Computed values

Ta₄Hf₃VC₆ (tantalum hafnium vanadium carbide) (space group P1, triclinic) by r²SCAN => ΔEf -0.83 eV atom⁻¹
MgTiPd14 (space group P4/mmm), neutral Mg-on-Pd antisite (site 4 of 5), 32-atom cell by SCAN+rVV10 (remark: doubtful: the average over energy may be far from the value at the Fermi level itself, and can even change the other way) => electronic density of states near the Fermi level (within about 0.4 eV) 0.905 states/eV per atom
TaFe₂Pt intermetallic (space group I4̄m2, tetragonal) by PBEsol => a-axis length 3.720 Å, c lattice constant 7.794 Å, mass per unit volume 15.01 g/cm3, mean nearest-neighbour (NN) spacing 2.631 Å, separation of the closest pair of atoms 2.631 Å
RuPt intermetallic (space group P4/nmm, tetragonal), (1 1 0) facet, t_film = 3.8 Å by BEEF-vdW => E_vac − EF 5.53 eV
NbPd₁₂Sn₃ intermetallic (space group P4/mmm, tetragonal), neutral vacant Pd site (site 4 of 5), 32-atom host supercell by optB86b-vdW => electronic density of states near the Fermi level (within about 0.4 eV) 0.416 states/eV per atom
La₅YIn₆ intermetallic (space group Immm, orthorhombic), (0 1 0) facet, t_film = 7.7 Å by r²SCAN => E_vac − EF 3.65 eV
Ti₄TaAl₅ intermetallic (space group P2/m, monoclinic) by PBEsol => lowest ω_opt(Γ) (< 0 if imaginary) 88.57 cm⁻¹
CsRbCaCl₄ (cesium rubidium calcium chloride) (space group I4mm, tetragonal), (1 0 0) facet, t_film = 5.3 Å by PBEsol => theoretical Eg 5.08 eV
Be₃Cd₁₂As₂Se₁₃ (space group P1, triclinic), near pair by LDA (remark: doubtful: it includes the strain energy of another functional's geometry) => pair interaction energy (negative = attractive) -0.996 eV
Ag₂PdSnF₈ (silver palladium tin fluoride) (space group P1̄, triclinic), (1 1 0) facet, t_film = 3.7 Å by HSEsol => theoretical direct band gap 3.210 eV
MgCd₂Zn₂Se₅ (magnesium cadmium zinc selenide) (space group R3m, rhombohedral) by PBEsol => lowest ω_opt(Γ) (< 0 if imaginary) 25.52 cm⁻¹
SrIrIn2, (001) film, about 8 Å thick by PBEsol => E_vac − EF 3.76 eV
CrPt6In (space group P4/mmm), Nb substituting for Cr, 1 in 4 by MACE-MPA-0 (machine-learned potential) => substitution energy E_sub -2.01 eV
Au₄ZnGe (gold zinc germanide) (space group Fddd, orthorhombic), (0 1 0) facet, t_film = 4.5 Å by vdW-DF2 => E_vac − EF 5.19 eV
Sn₂SSe₂Te (space group C2/m, monoclinic), neutral vacant Se site, 24-atom simulation cell, with respect to the elemental phases by SevenNet-0+D3(BJ) (machine-learned potential) => formation energy 1.09 eV
ordered CdS₀.₅Se₀.₅ (space group I4̄2d, tetragonal) by Stillinger-Weber (force field) => cell volume per atom 26.2 Å^3/atom